DFT results

HSE06 hybrid DFT run on LiTiTe2 (P-3m1, no. 164), (10-10) surface plane, slab thickness = 10.1 Å (remark: doubtful: it includes the strain energy of another functional's geometry) finished: specific surface energy = 0.47 J/m²
DFT (PBEsol) run on Cs2SrCdCl6 (Fm-3m, no. 225), neutral Sr self-interstitial, periodic cell with 30 atoms finished: net magnetic moment of the simulation cell (spin only) = 0.002 Bohr magnetons, largest on-site spin moment = 0.247 Bohr magnetons